DFT results

Crystal, System, Method, Remark, E_seg relative to the same defect in bulk CoSi2 (negative = bound) [eV]
diffusion of the Si self-interstitial along the coincidence interface of Si-terminated CoSi2(111) with Ta-terminated WC-type TaN(0001), "7:12 lattice match, 10.9° rotation, strains of -2.2% and -2.2% in TaN", r²SCAN, "this method missed its lab check; an idealized interface; may depend on the cell's width; the defect's lowest form includes an antisite, and might come apart", -0.52
diffusion of the pair of substitutional Al and a vacancy on Si sites along the Σ5 (310)[001] symmetric tilt grain boundary in fluorite CoSi2, -, RPBE, not checked against measurements, -1.64